compound  symmetry  functional  average volume per atom [Å³ per atom]
CoPdSn2  P-3m1  PET-OMat-S (machine-learned potential)  18.9